Within r2SCAN+rVV10, Y6AgTe5 (space group C2/m, monoclinic) is found to have a states at the Fermi level of 0.36 per eV per atom.
Within r2SCAN, Zr2GaGe (space group P2_1/m, monoclinic) is found to have a volume of 18.9 Å³/atom.
HfNi5B2 (space group Immm, orthorhombic) was studied in r2SCAN, where its nearest neighbours (Ni–B) equals 2.02 Å and its nearest neighbours (Hf–B) equals 2.62 Å.
Cs2AmNb2O7 (space group Cmcm) was studied in r2SCAN, where its sizes of spin moments (with spin-orbit coupling, Am) equals 5.78 μB.
Within r2SCAN+rVV10, PbIn2Br6 (space group R3, rhombohedral) is found to have an energy above hull of 30 meV/atom, a cohesive energy of 2.86 eV/atom, a density of 5.25 g/cm³ and a formation energy with spin-orbit coupling of -0.903 eV/atom.
La2PtAu (space group P21/m) was studied in r2SCAN, where its volume equals 26.5 Å³/atom.
Cr(Se2O5)(SeO4) (space group Cc, monoclinic) was studied in r2SCAN, where its volume equals 14.7 Å³/atom.
CuZnSb2 (space group Amm2, orthorhombic) was studied in r2SCAN, where its width of hyperbolic range equals 2.15 eV and its mean interband ε2 from 800 to 2500 nm equals 17.
CaZn (space group Pnma) was studied in r2SCAN, where its states at the Fermi level per eV per atom of its element (Ca 3d) equals 0.65 and its states at the Fermi level per eV per atom of its element (Zn 3d) equals 0.005.
Hg(BF4)Cl (space group C2/m) was studied in r2SCAN+rVV10, where its electron mass (at 3° from c) equals 0.63 m_e, its electron mass (at 3° from the normal to the bc plane) equals 0.90 m_e and its electron mass (along b) equals 0.99 m_e.
La2Au3Ge5 (space group Ibam) was studied in r2SCAN, where its volume equals 21.3 Å³/atom.
SbOCl (antimony chloride oxide) (space group C2/m, monoclinic) was studied in HSE06, where its calculated least direct gap equals 4.02 eV, its calculated band gap with spin-orbit coupling equals 3.90 eV and its calculated least direct gap with spin-orbit coupling equals 3.99 eV.
Y3Mg3Ir2Pd (space group P-62m) was studied in r2SCAN, where its mean Bader basin volume (Y) equals 16.1 Å³, its mean Bader basin volume (Mg) equals 7.2 Å³, its mean Bader basin volume (Ir) equals 38.3 Å³ and its mean Bader basin volume (Pd) equals 40.2 Å³.
Within r2SCAN, WCr2Si6 (space group C222, orthorhombic) is found to have a distance to the next valence band of 0.70 eV.
Within r2SCAN, ScW5Mo6 (space group Immm, orthorhombic) is found to have a resistivity times mean free path along worst axis of 9.03 ×10⁻¹⁶ Ω m².
Within r2SCAN, YScS3 (space group Pnma, orthorhombic) is found to have an elastic constant (C11) of 182 GPa, an elastic constant (C12) of 57.4 GPa, an elastic constant (C13) of 62.3 GPa, an elastic constant (C22) of 115 GPa, an elastic constant (C23) of 46.2 GPa and an elastic constant (C33) of 120 GPa.
Within r2SCAN, HfCuGa (space group P6_3/mmc, hexagonal) is found to have a wavelength (dip in reflectance) of 430 nm and a reflectance (dip in reflectance) of 38 %.
Within r2SCAN, CrP2 (chromium diphosphide) (space group C2/m, monoclinic) (remark: metallic, and in good metals electrons carry most of the heat) is found to have an electronic thermal conductivity by Wiedemann Franz at 300 K of 16 W/(m K), a bulk over shear modulus of 1.22, a longitudinal sound speed of 8.62 km/s, a transverse sound speed of 5.39 km/s, a mean sound speed of 5.94 km/s, a Debye temperature of 761 K and a minimum lattice thermal conductivity of 2.0 W/(m K).
Na3VBr6 (space group C2, monoclinic) was studied in r2SCAN+U+rVV10, where its electron mass (at 8° from [10−1]) equals 6.0 m_e, its electron mass (along b) equals 8.3 m_e and its electron mass (at 6° from [101]) equals 10 m_e.
Au3Sn2 (space group Fdd2, orthorhombic) was studied in r2SCAN, where its absorption of a small sphere in water (400 to 700 nm) equals 11 μm²/μm³ and its absorption of a small sphere in water (700 to 1350 nm) equals 2.2 μm²/μm³.
Within r2SCAN, Sr3PtGa3 (space group C2/m, monoclinic) is found to have an elastic constant (C44) of 21.1 GPa, an elastic constant (C55) of 26.8 GPa, an elastic constant (C66) of 17.6 GPa, an elastic constant (C15) of 1.5 GPa, an elastic constant (C25) of 5.6 GPa and an elastic constant (C35) of -1.7 GPa.
Within r2SCAN, ScTi5Ga3 (space group P6_3/mcm, hexagonal) is found to have a resistivity times mean free path along worst axis of 44.3 ×10⁻¹⁶ Ω m².
Within r2SCAN, LiSrCuO2 (space group P2/c) is found to have a r2SCAN gap without the coupling of 2.51 eV.
Np2Cl8F (space group P-1, triclinic) was studied in r2SCAN+rVV10, where its calculated least direct gap equals 0.08 eV and its calculated band gap with spin-orbit coupling equals 0.00 eV.
Rb2NaAlO3 (space group C2/m, monoclinic) was studied in r2SCAN shifted to the HSE06 gap, where its refractive index at 589 nm (at 50° from c) equals 1.65, its refractive index at 589 nm (along b) equals 1.65 and its refractive index at 589 nm (at 38° from a) equals 1.67.
Within r2SCAN+rVV10 shifted to the HSE06 gap, C14H14BrNO2 (space group Cc, monoclinic) is found to have an onset of direct absorption at 1 per μm of 5.57 eV, a calculated onset above band gap of 0.06 eV, an onset of direct absorption at 10 per μm of 5.78 eV, a direct absorption at 589 nm of 0.00 per μm and an efficiency of an ideal solar cell 0.5 μm thick by direct absorption of 0.0 %.
Ba2HoReO6 (space group Fm-3m, cubic) was studied in r2SCAN, where its largest spin moment within a sphere without 4f moments equals 0.87 μB.
Mg2CoTa2O8 (space group C2/c, monoclinic) was studied in r2SCAN+U shifted to the HSE06 gap, where its refractive index at long wavelengths equals 1.99, its electronic permittivity equals 3.97, its refractive index at 589 nm equals 2.03, its birefringence at long wavelengths equals 0.043, its birefringence at 589 nm equals 0.045 and its Abbe number equals 36.
WMo2Te2S4 (space group P3m1, trigonal) was studied in r2SCAN+rVV10, where its electrons per atom (filled shells, W 5d) equals 4.9, its electrons per atom (filled shells, Mo 4d) equals 5.3, its band centre from the Fermi level (filled shells, Mo 4d) equals -3.41 eV, its electrons per atom (filled shells, Te 5s) equals 1.8, its band centre from the Fermi level (filled shells, Te 5s) equals -11.67 eV and its electrons per atom (filled shells, Te 5p) equals 4.0.
BaSr2Mn2Si4O14 (space group C2) was studied in r2SCAN+U, where its bulk modulus equals 107 GPa.
Within r2SCAN+rVV10, C4H11NO4 (space group Pca21) is found to have a mean Bader charge (C) of 0.62 e, a mean Bader charge (H) of 0.23 e, a mean Bader charge (O) of -0.97 e and a mean Bader charge (N) of -1.10 e.
Within r2SCAN+rVV10, RbKReBr6 (space group P-31c) is found to have an electrons per atom (filled shells, Br 4p) of 5.4 and a band centre from the valence band top (filled shells, Br 4p) of -2.06 eV.